the gas-phase dissociative ionization e⁻ + TiCpBr2 → TiBr2⁺ + Cp + 2 e⁻ was studied in ωB97M-V//ωB97X-D3(BJ) (remark: not checked against measurements), where its thermochemical threshold energy at 0 K equals 12.01 eV. Within transition-state theory on ωB97M-V//r2SCAN+rVV10, the reaction BuSH → SBu* + H* (by S-H scission; BuSH = butanethiol) on Ge(100)-(2×1):H with one H per dimer atom (1.28 nm² cell, gas at 10 Pa) (remark: r2SCAN+rVV10 missed its lab check on sticking probabilities) is found to have a Arrhenius activation energy of the reaction from the adsorbed state (250 °C) of 1.57 eV, a log10 of the rate constant of the reaction from the adsorbed state in s⁻¹ (250 °C) of -2.9, a log10 of the reverse rate constant in s⁻¹ (250 °C) of -2.4 and a log10 of the forward rate per site in s⁻¹, ignoring the reverse reaction (250 °C) of -11.4. *NH3 + *F → *NH2 + *HF on Ir(111) was studied in harmonic transition-state theory on RPBE//rev-vdW-DF2, where its log10 of the backward rate constant in s⁻¹ (300 °C, per site at unit coverages) equals 8.5. Within transition-state theory on rev-vdW-DF2//r2SCAN+rVV10, the reaction O-H* + MoO2Cl2 → O-MoO2Cl* + HCl on hydroxylated monoclinic ZrO2(-111), with 4.5 bridging OH per nm² (1.33 nm² cell, gas at 10 Pa) (remark: not checked against measurements) is found to have a Arrhenius activation energy of desorption of the gaseous product (250 °C) of 0.54 eV and a log10 of the rate constant of desorption of the gaseous product in s⁻¹ (250 °C) of 10.2. Zinc at an interstitial site (Zn_i) in sinoite (disilicon dinitride oxide) was studied in DD-RSH-CAM (remark: a lower state may be missing; this method missed its lab check on levels), where its emission width at 300 K (electron capture at charge +2) equals 0.77 eV. Within rev-vdW-DF2, Al-terminated Al3Ti(110) with an adlayer of I atoms (1.4 nm² cell) (remark: not checked against measurements; the surface itself rearranges) is found to have a mean formation energy per adsorbate (8.6 per nm², against I2(g)) of -1.21 eV. Within r2SCAN + Landauer transport, Ta substituting for Ni at the Σ3 (112)[1-10] symmetric tilt grain boundary in CsCl-type NiAl (4.98 solute atoms per nm²) (remark: this method missed its lab check on pure metals' clean boundaries; may not be converged) is found to have a specific resistance added to the clean boundary's of 0.935 fΩ m², a specific resistance of 1.23 fΩ m², a mean electron reflection probability of 56.2 % and a Landauer conductance per area of 0.4584 ×10¹⁵ S/m². The removal of one surface atom as H2O(g) on rearranged form of amorphous InGaZnO4 with OH, after adsorbing 6.9 HCl per nm² (1.16 nm² cell) was studied in rev-vdW-DF2//r2SCAN+rVV10 (remark: not checked against measurements; a rebuilt layer, which a real surface needn't reach; an upper bound; one patch of a glass that a learned potential made), where its removal energy (at the easiest site found, with any ligands taken from the surface) equals 0.70 eV. Within r2SCAN+rVV10, GaN in the sodium chloride structure with Be occupying 12.5% of the cation positions and 4.17% of the N positions left vacant to balance the charge (stress-free, one quasi-random Ga42Be6N46 cell) is found to have a volume per cation site of 18.75 Å³. Within r2SCAN meta-GGA, zinc blende GaN with Zn on 8.33% of the cation sites and Si on 8.33% of the cation sites (stress-free, one quasi-random Ga40Zn4Si4N48 cell) (remark: not checked against measurements) is found to have an energy relative to the wurtzite phase of -13.5 meV per formula unit. The recoil ejection of SiF3 from the surface of initially clean Si(100)-p(2×2) (asymmetric dimers) with 13.5 F/nm² added (kick along the outward normal to the group SiF3 as a whole, which has 1 Si-Si bond to the surface and whose Si lies 1.24 Å below the highest atom, 1.18 nm² cell at 0 K, one trajectory after a recoil of 4.865 eV) was studied in r2SCAN molecular dynamics, where its magnetic moment within the SiF3's atomic spheres (at 16.03 fs) equals 0.00 μB, its magnetic moment within the SiF3's atomic spheres (at 35.89 fs) equals 0.00 μB, its magnetic moment within the SiF3's atomic spheres (at 55.22 fs) equals 0.00 μB, its magnetic moment within the SiF3's atomic spheres (at 84.64 fs) equals 0.00 μB, its magnetic moment within the SiF3's atomic spheres (at 130.41 fs) equals 0.39 μB and its magnetic moment within the SiF3's atomic spheres (at 195.79 fs) equals 0.47 μB. A Zn atom (neighbours O at 1.97, 2.02, 2.02 and 2.05 Å; H at 1.78 Å; nearest metal Zn at 2.76 Å; 1.78 Å from the defect) at interstitial H (charge 0; as H on metal; nearest metals Zn at 1.8 Å, Zn at 1.9 Å, In at 2.1 Å, Zn at 2.1 Å and In at 3.2 Å) in amorphous In-Ga-Zn oxide (In:Ga:Zn = 5:1:6) was studied in LAK on r2SCAN geometries (remark: a learned potential made the glass; the structure isn't a minimum in HSE06; the isotropic part lacks core polarization; this form is never the stable one in HSE06), where its isotropic ⁶⁷Zn hyperfine coupling equals -26.3 MHz, its principal ⁶⁷Zn hyperfine value (smallest in size) equals -11.9 MHz, its principal ⁶⁷Zn hyperfine value (middle in size) equals -30.3 MHz and its principal ⁶⁷Zn hyperfine value (largest in size) equals -36.7 MHz.